Computed values

Compound & Symmetry & System & Method & Remark & Result \\
\hline
reaction Al(MeCp)I2* → AlI2* + (MeCp)* on Al/Sc-terminated Al3Sc(111) & - & - & rev-vdW-DF2 & this method puts whole depositions too far uphill & energy of reaction with all species adsorbed separately -0.37 eV \\
CH2NH2(a) → CH2(a) + NH2(a) at the Si-terminated WSi2(112) surface, tetragonal polymorph & - & - & RPBE//rev-vdW-DF2 & not checked against measurements; the surface itself rearranges & energy of reaction with all species adsorbed separately -0.81 eV \\
a shorted capacitor of polar (Pca21) Hf0.5Zr0.5O2 (001) between W(110) electrodes & - & 8 cation planes thick, ordered alloy, bcc W strained to fit the film, abrupt single-domain model, polarization counted from cubic fluorite, with 1/2 O added for each outermost cation at its top interface, polarized away from the top interface & TASK on r2SCAN+rVV10 geometries & the same calculation in HSE06 missed its lab check & Φ_n (P pointing away from the interface) 2.07 eV; n-type SBH (polarization into the interface) 2.27 eV; depth of the valence-band maximum below the electrode Fermi level (P away from the interface) 3.27 eV; hole Schottky barrier height with polarization pointing toward the interface 3.07 eV \\
the gas-phase dissociative ionization e⁻ + ZnEt(OiPr) → ZnEt + OiPr⁺ (rearranged) + 2 e⁻ & - & - & PBE0-D3(BJ)//ωB97X-D3(BJ) & not checked against measurements & thermochemical threshold at 0 K 9.21 eV \\
silicon adatom on silver (111) & - & - & RPBE & not checked against measurements & E_ads (vs. isolated atom, negative = bound) -2.711 eV \\
OH-terminated amorphous Al2O3 (7.2 OH nm⁻²) & - & reaction O-H* + HfCl4 → O-HfCl3* + HCl at a full inhibitor layer of aniline (bound by aniline + OH* → C6H6N* + H2O; 4.5 per nm²), less one molecule per cell,, 1.11 nm² cell, gas at 10 Pa & transition-state theory on HSE06-D3(BJ)//r2SCAN+rVV10 & not checked against measurements; a higher saddle may lie on the way; from a constrained structure, not a true saddle; one patch of a glass that a learned potential made; the slab has a lower form; with estimated vibrations & log10 of the net rate per site in s⁻¹ at 150 °C, for this reaction in the absence of competing ones 1.2; log10 of the net rate per site in s⁻¹ at 250 °C, for this reaction in the absence of competing ones 3.4; log10 of the net rate per site in s⁻¹ at 350 °C, for this reaction in the absence of competing ones 4.0 \\
gas-phase dissociative ionization e⁻ + SeMe(SH) → SeMe + SH⁺ + 2 e⁻ & - & - & B2GP-PLYP-D3(BJ)//ωB97X-D3(BJ) & not checked against measurements & thermochemical threshold at 0 K 12.62 eV \\
the gas-phase dissociative ionization e⁻ + MnCl(CO)4 → MnCl(CO)3 + CO⁺ + 2 e⁻ & - & - & ωB97M-V//ωB97X-D3(BJ) & not checked against measurements & thermochemical threshold at 0 K 15.09 eV \\
non-crystalline In2O3 & - & O atom (bonded to 4 In; 2.61 Å from the defect) at an O vacancy holding one H (charge -1; as H on metal; the missing O was bonded to 3 In; nearest metals In at 1.4 Å, In at 1.9 Å, In at 2.3 Å, In at 3.1 Å and In at 3.8 Å) & r2SCAN meta-GGA & such values missed their lab check; a learned potential made the glass; metals trap two of the electrons, and in HSE06 such forms are almost never as stable as charge +1; the sign means little, as η is near 1 & ¹⁷O quadrupolar coupling constant C_Q -2.15 MHz; quadrupolar asymmetry parameter η_Q 0.98 \\
gallium nitride (GaN) & - & Zn at the Ga position, charge 0, spin 1/2, about Cs symmetry, nucleus: N with 3 Ga at 1.91 to 1.93 Å and 1 Zn at 1.99 Å, 3.32 Å from the atom with the most spin, mean of 2 alike & r2SCAN on HSE06 geometries & in a test radical the isotropic part was over 25% off the all-electron value & isotropic ¹⁴N hfcc 3.31 MHz; ¹⁴N dipolar HFCC A_dip (A∥ = A_iso + 2A_dip) 2.83 MHz \\
Sc:Hf0.5Zr0.5O2 in the non-polar Pbcn phase, with Sc on 6.25% of cation sites and compensating V_O on 1.56% of O sites & - & stress-free, one quasi-random Hf15Zr15Sc2O63 cell & r2SCAN meta-GGA & not checked against measurements & relative energy with respect to the ferroelectric Pca2_1 phase 65.8 meV per formula unit \\
aluminum (Al) & Fm-3m & N interstitial & PBEsol + defect scattering theory & - & residual resistivity per atomic percent in the dilute limit 3.69 μΩ cm per at.% \\